DFT results

tetragonal HfTa2Ir9 (P4/mmm, #123)
functional: DFT-r2SCAN
interband imaginary permittivity ε″ at 0.5 eV: 22
interband imaginary permittivity ε″ at 0.75 eV: 22
interband imaginary permittivity ε″ at 1 eV: 22
interband imaginary permittivity ε″ at 1.25 eV: 40
interband imaginary permittivity ε″ at 1.5 eV: 25
interband imaginary permittivity ε″ at 2 eV: 21

SrMgNi4 (F-43m)
functional: DFT-r2SCAN
absorption cross section per particle volume (C_abs/V) for a small sphere immersed in water, 400 to 700 nm: 23 μm²/μm³
absorption cross section per particle volume (C_abs/V) for a small sphere immersed in water, 700 to 1350 nm: 4.8 μm²/μm³

monoclinic BaWF7 (P2_1/m, #11)
functional: r2SCAN+U
energy offset ΔE to the next same-spin valence band: 0.00 eV

Sr2Ir2Ge (C2/c)
functional: DFT-r2SCAN
colour parameter L*: 73
CIE a*: -2
yellowness (b*): 1
chroma in the CIE L*a*b* colour space: 2